Simulation summary

Q: What does PBEsol on r2SCAN+rVV10 geometries give for W in place of Hf at the 180° domain wall on (100) in polar orthorhombic (Pca21) HfO2 (with the tetragonal pattern reversed and the polar layers in register, charge +2, defect at (0, 0, 0) of the non-polar parent's cell, one defect per 51 Å² of wall, wall moving with oxygen crossing the cation plane) (remark: not checked against measurements)?
A: The domain-wall motion barrier without the defect, for the same wall area is 0.103 eV.

Q: What does r2SCAN+rVV10 give for the reaction Si-O + H2S → Si-SH + H-O of one molecule with one Si-O bond in amorphous-phase Si$_2$N$_2$O (one bond chosen as representative, 1.61 Å long, coordination 1 O + 3 N at the attacked Si and 2 Si at the leaving O, angle at that O 163°) (remark: barely checked against measurements; a learned potential made the glass; other bonds change too; probably about 0.2 eV too low, to judge by coupled cluster on molecules; the highest of 2 saddles; includes the molecule's move from another atom, where it may react more easily; a higher saddle may lie on the way)?
A: The E$_{act}$ with respect to the molecule's most favorable state next to the bond is 2.63 eV.